Compound; System; Functional; Remark; Ionisation energy of occupied level 13, counted from the highest, degenerate levels grouped [eV]; Ionisation energy of occupied level 14, counted from the highest, degenerate levels grouped [eV]; Ionisation energy of occupied level 15, counted from the highest, degenerate levels grouped [eV]; Ionisation energy of occupied level 16, counted from the highest, degenerate levels grouped [eV]; Ionisation energy of occupied level 17, counted from the highest, degenerate levels grouped [eV]; Ionisation energy of occupied level 18, counted from the highest, degenerate levels grouped [eV]
gaseous VCl3(NHtBu); name: (tert-butylamido)trichlorovanadium; G0W0@ωB97X-D3(BJ)//ωB97X-D3(BJ); not checked against measurements; 13.2; 13.2; 13.5; 13.5; 13.6; 14.0